Simulation summary

Formula; Case; Method; Remark; Result
the reaction CH3CH2CH3* → CH3CHCH3* + H* on Mo/Si-terminated tetragonal MoSi2(110); -; r2SCAN+rVV10//rev-vdW-DF2; not checked against measurements; reaction energy at infinite separation of the adsorbed species 0.49 eV
H-covered Si(001)-2×1 with one Sn atom in place of the first atom's dimer partner; reaction H* + H* → H2(g) (recombinative desorption) at neighbouring atoms of two dimers in one row (Si-H and Si-H), A = 2.36 nm² per surface cell; rev-vdW-DF2//r2SCAN+rVV10; not checked against measurements; "reaction energy including product desorption 2.24 eV; energy of reaction to the adsorbed products (desorption not included) 2.17 eV; energy of desorption of the gaseous product 0.08 eV"
bare Rh(111); etch step XeF2(g) → F (on 3 Rh) + XeF (on 1 Rh) (XeF2 breaking its Xe-F bond), 0.99 nm² cell; rev-vdW-DF2//r2SCAN+rVV10; "not checked against measurements; its electronic state is in doubt; r2SCAN+rVV10's magnetism here may be an artefact"; energy of the product relative to the separated reactants -1.85 eV
otherwise adsorbate-free Si(001)-2×1 at −1.5% in-plane strain; reaction Cl* + H* → HCl(g) (recombinative desorption) at the two atoms of one dimer (Si-Cl and Si-H), A = 2.29 nm² per surface cell; r2SCAN+rVV10; not checked against measurements; reaction energy including product desorption 2.89 eV
CO* → C* + O* on O-precovered Ru(10-15) (14.8 O/nm²); in-plane cell area 1.35 nm²; optB88-vdW//rev-vdW-DF2; "not checked against measurements; the surface itself rearranges; the layer rearranges into a higher form than its reference, and a lower one may exist; the search may have missed a lower arrangement of the layer"; reaction energy at infinite separation of the adsorbed species 2.39 eV
the reaction N(CH3)2* → CH3NCH2* + H* on Al/Ni-terminated NiAl(110); -; RPBE//rev-vdW-DF2; not checked against measurements; reaction energy at infinite separation of the adsorbed species 0.37 eV
reaction Ni(CH3NC(CH3)NCH2)(Me-amd)* → Ni(Me-amd)* + CH3NC(CH3)NCH2* on Ni-terminated δ-Ni2Si(100) (axes b < a < c); Me-amd: N,N'-dimethylacetamidinate; r2SCAN+rVV10//rev-vdW-DF2; this method puts whole depositions too far uphill; reaction energy at infinite separation of the adsorbed species -0.30 eV
AlN(0001) with θ(NH2) = 0.75 and θ(NH3) = 0.25 per top-layer Al atom; reaction N-H* + MoO2(acac)2 → N-MoO2(acac)* + Hacac (MoO2(acac)2 = bis(acetylacetonato)dioxomolybdenum), A = 1.00 nm² per cell; rev-vdW-DF2//r2SCAN+rVV10; "not checked against measurements; the polar slab has an unscreened field"; reaction energy between isolated reactants and isolated products, surface annealed 0.05 eV
elementary step *SiCl → *Cl + *Si on Mo(110); -; optB88-vdW//rev-vdW-DF2; not checked against measurements; reaction energy at infinite separation of the adsorbed species -0.84 eV
the reaction SiH3* → SiH2* + H* on Si-terminated ZrSi2(021) (axes c < a < b); -; r2SCAN+rVV10//rev-vdW-DF2; not checked against measurements; reaction energy at infinite separation of the adsorbed species -0.37 eV
the reaction NH2* + O* → NH* + OH* on Ir(211); -; r2SCAN+rVV10//rev-vdW-DF2; not checked against measurements; reaction energy at infinite separation of the adsorbed species 0.38 eV
SiHCH3* dissociation to SiCH3* + H* on Si-terminated RhSi(011), a MnP-type structure indexed with b < a < c; -; RPBE//rev-vdW-DF2; not checked against measurements; reaction energy at infinite separation of the adsorbed species -0.18 eV